When LaMgAl (Imma) is calculated with r2SCAN, the bulk resistivity times mean free path along the axis where the product is largest is 27.8 ×10⁻¹⁶ Ω m².